Computed values

TiO(SO4) [Cc, monoclinic]
functional: r2SCAN+rVV10
remark: without LO-TO splitting
maximum zone-center phonon frequency (no LO-TO splitting): 1204 cm^-1